{"formula": "Ba2SrCaP2O", "sg": "Cmcm", "xc": "r2SCAN meta-GGA", "formation energy [eV/atom]": -1.9}
{"formula": "Ge5Se5S", "sg": "Cm", "xc": "HSE06 hybrid DFT", "remark": "doubtful: it includes the strain energy of another functional's geometry", "formation energy [eV/atom]": -0.1}
{"formula": "Y3AuIn5", "sg": "P-62m", "xc": "r2SCAN meta-GGA", "formation energy [eV/atom]": -0.7}
{"formula": "PbCdSn2Se4", "sg": "Cccm", "xc": "PET-MAD-S 1.6 (machine-learned potential)", "formation energy [eV/atom]": -0.5}
{"formula": "YLuMg2P2O2", "sg": "P2/m", "xc": "r2SCAN meta-GGA", "formation energy [eV/atom]": -2.2}
{"formula": "Co4PdFe", "sg": "Cm", "xc": "MACE-MPA-0 (machine-learned potential)", "formation energy [eV/atom]": 0.1}
{"formula": "YSc2AlC", "sg": "P4/mmm", "xc": "r2SCAN meta-GGA", "formation energy [eV/atom]": -0.7}
{"formula": "Li2GeCl4", "sg": "I4/mmm", "xc": "rev-vdW-DF2", "formation energy [eV/atom]": -1.3}